* thermal ALD of Ni on Ni(111) with an Ni(iPr-dad)2 pulse, an O2 pulse and a final CH3OH pulse per cycle, doses: 10 Pa for 2 s then 100 Pa for 10 s then 100 Pa for 10 s, with 5 s purges, iPr-dad: 1,4-diisopropyl-1,4-diazabutadiene: a mean-field microkinetic model on optB88-vdW//rev-vdW-DF2 (worse than guessing on published processes) (remark: this model missed its lab check; the model has no sink for the precursor's carbon, so any that stays limits growth; saturation is unsure, as dense layers rebuild the surface; self-limited growth) net Ni deposition per ALD cycle at 300 °C 1.1 atoms/nm², net Ni deposition per ALD cycle at 400 °C 0.90 atoms/nm²